Simulation summary

HSE06 gives V_P near the interface of HfO2 with the In-terminated (001) face of InP (distance into InP from interface 1 of 8.0 Å, interface 1 being the upper (001) face of InP with cation termination, against HfO2, neighbours 4 In) (remark: one site in one model; a metastable level; not converged with the cell's size; this method missed its lab check) a trap energy ET − EV for the +3/+2 transition, with respect to the InP valence band of 0.45 eV, an E_CBM(InP) − ε(+3/+2) of 0.88 eV, an Et − Ev (+3/+2), a-HfO2 of 2.24 eV, a trap depth below the conduction band of amorphous HfO2, +3/+2 transition of 3.31 eV, a trap energy ET − EV for the +2/+1 transition, with respect to the InP valence band of 0.01 eV and an E_CBM(InP) − ε(+2/+1) of 1.31 eV. HSE06 predicts that an In vacancy near the interface of Al2O3 on In-terminated InP(001) (0.2 Å into the InP from interface 1, the upper cation-terminated (001) face of InP against Al2O3, at a site bonded to 3 O + 2 P) (remark: one site in one model; the defect moves or rebonds away from this site; includes a wider rearrangement of the stack; not converged with the cell's size; this method missed its lab check) has a trap energy ET − EV for the +1/-3 transition, with respect to the InP valence band of 1.27 eV, an E_CBM(InP) − ε(+1/-3) of 0.05 eV, an Et − Ev (+1/-3), a-Al2O3 of 2.99 eV and a trap depth below the conduction band of amorphous Al2O3, +1/-3 transition of 2.45 eV.